DFT results

(NbxCr1−x)2AlC (x = 0.25) (P63/mmc, no. 194), random mixed crystal by r2SCAN -> cell volume per atom 12.3 Å³ per atom
NiSb3 (Im-3, no. 204), (100) surface plane, terminated by a half-occupied layer of Sb, with Sb and Ni beneath by r2SCAN -> E_vac − EF 4.51 eV
chalcopyrite CdP2Sn (I-42d, no. 122), P antisite on the Cd site (P_Cd), in the growth regime where the defect forms most readily by r2SCAN+rVV10 with HSE06 band edges -> midgap formation energy 1.95 eV
KDyS2 (R-3m), Co on Dy's site by r2SCAN+rVV10 with HSE06 band edges (remark: further charges may be stable) -> luminescence band width at 300 K for capture of an electron by the defect with charge +1 0.34 eV
O6Si2Zr (C2/c, no. 15), substitutional Co on the Zr site (Co_Zr) by r2SCAN with HSE06 band edges (remark: further charges may be stable) -> emission FWHM at 300 K for hole capture in charge state -2 0.70 eV
Bi4O7 (P-1, no. 2), substitutional C on the O site (C_O), Wyckoff position 2i (0.11, 0.91, 0.77), chemical potentials set by the decomposition products by r2SCAN with HSE06 band edges (remark: further charges may be stable) -> charge-state +2 formation energy (EF at the VB maximum) 3.91 eV, charge-state +1 formation energy (EF at the VB maximum) 4.82 eV, charge-state 0 formation energy (EF at the VB maximum) 5.83 eV
gamma-Bi2O6W, O vacancy defect (Vac_O), 4a site (0.24, 0.5, 0.78), most favorable growth conditions for the defect by r2SCAN with HSE06 band edges (remark: further charges may be stable) -> midgap formation energy -0.67 eV
Cl4MnSn (Pmn21, no. 31) by r2SCAN+U+rVV10 -> E_exfol 16.3 meV/Å^2, E_exf per atom 98 meV/atom, exfoliation energy without layer relaxation 19.7 meV/Å^2, monolayer ionization energy 6.99 eV
BiCuO8W2 (P-1, no. 2), (101) surface plane, O-terminated, with O and O beneath, from the bulk band edges by HSE06 -> valence band maximum below the vacuum level 6.26 eV
SrCaLaBiO6 (Pc), (010) surface, ending in O over O and LaO, from the bulk band edges by HSE06 -> conduction band minimum below the vacuum level 3.13 eV
epsilon-Fe2N (P-31m), (11-21) surface, ending in half a plane of N over 3 Fe by r2SCAN -> surface energy γ 1.14 J m-2
Al2NSc6 (Fm-3m, no. 225), (110) surface plane, terminated by 4 Sc, with Sc2Al2N beneath by r2SCAN -> E_vac − EF 3.16 eV
As6Ca5Sn2 (Pbam, no. 55), Ca diffusing interstitially, ion charge: 2, path: the easiest by HSE06 on a learned potential's paths -> migration barrier Em 0.75 eV
TlMo3Se3 (P63/m), (11-20) surface, ending in Se (out of MoSe) over Se, Mo (out of MoSe) and Se by r2SCAN -> out-of-plane displacement of outer selenium atoms (positive away from the slab centre) -0.02 angstrom
YVxCr1−xO3 (x = 0.5) (Pnma, no. 62), random mixed crystal by r2SCAN+U -> average magnitude of the local Cr spin moment (atomic spheres) 2.38 μB, average magnitude of the local V spin moment (atomic spheres) 1.47 μB
sinoite (N2OSi2), O antisite on the N site paired with H in an interstitial position (O_N–H_i) by HSE06 (remark: O_N–H_i(+2) is lower with its parts further apart; shallow levels aren't counted) -> upper limit of the stable charge-state range 2 e
orthorhombic Ca2Si, substitutional B on the Si site (B_Si) by r2SCAN with HSE06 band edges -> acceptor level (0/−) above Ev 0.41 eV, acceptor level (0/−) below Ec 0.30 eV
Ba2La2Se5 (Cmce, no. 64), (001) surface plane, terminated by a half-occupied layer of Ba2Se, with LaSe2 beneath, from the bulk band edges by HSE06 -> valence band maximum below the vacuum level 4.46 eV
CaO4Y2 (Fd-3m, no. 227), (111) surface plane, terminated by a half-occupied layer of Y, with Ca beneath by r2SCAN -> height of occupied surface states above the valence-band maximum (VBM) 0.53 eV, unoccupied surface-state depth (Ec − Ess) 2.53 eV, half the trace of the surface stress tensor (tensile positive) -1.3 N/m
ordered ZnTe0.125Se0.875 (F-43m, no. 216), substitutional F on the Se site (F_Se), Wyckoff position 24g (0.5, 0.25, 0.25) by r2SCAN with HSE06 band edges -> transition level (+/−) above Ev 1.67 eV, transition level (+/−) below Ec 0.45 eV
RbTiO(PO4) (Pna21), interstitial O by r2SCAN with HSE06 band edges -> no-phonon line energy for electron trapping by the defect in charge state +1 3.15 eV, relaxation energy E_rel (electron capture, initial charge +1) 1.44 eV, average phonon energy ⟨ħω⟩ for electron trapping at a defect of charge +1 84 meV, lower limit on the Huang–Rhys factor for electron capture by a center of charge +1 17.2, classical barrier for nonradiative electron capture in the +1 charge state 0.50 eV, emission peak energy for radiative electron capture in charge state +1 1.70 eV
CdCsErTe3 (Cmcm, no. 63), Cd antisite on the Cs site (Cd_Cs) by r2SCAN+rVV10 with HSE06 band edges -> luminescence band width at 300 K for capture of an electron by the defect with charge 0 0.46 eV
ZnxPb1−xTe (x = 0.857) (F-43m, no. 216), random mixed crystal by r2SCAN+rVV10 (remark: The cell didn't keep the structure that is given, since its atoms moved up to 1.4 Å from their sites, so its values are those of a distorted form) -> average Zn–Te bond length 2.65 angstrom, average Pb–Te bond length 3.09 angstrom
CuGeS7Y3 (P63, no. 173), (10-10) surface plane, terminated by a half-occupied layer of Cu, with 2 S beneath, from the bulk band edges by r2SCAN -> conduction band minimum below the vacuum level 3.55 eV